DFT results

Task: estimate the the learned potential PET-OMat (on structures that it relaxed and DFT didn't) result for CdUO4 (Cmmm) (ion: O, by: vacancy).
Answer: E<sub>m</sub> for O vacancy migration (ML potential) 0.72 eV

Q: What does the learned potential PET-OMat (on structures that it relaxed and DFT didn't) give for CaCeUO6 (P3m1) (ion: O, by: vacancy)?
A: The E<sub>m</sub> for O vacancy migration (ML potential) is 0.51 eV and the activation energy for oxygen migration in all three dimensions by the vacancy mechanism, from a machine-learned interatomic potential is 2.28 eV.